First-principles data

Within r2SCAN, MnAgS2 (space group P6_3/mmc) (lattice parameters set to AgNiS2 values) is found to have a net magnetization of 0.96 μ_B/atom.
VBaNaF6 (space group P312) ((0001) plane strained biaxially by +0.5%) was studied in rSCAN, where its net magnetization equals 0.22 μ_B/atom.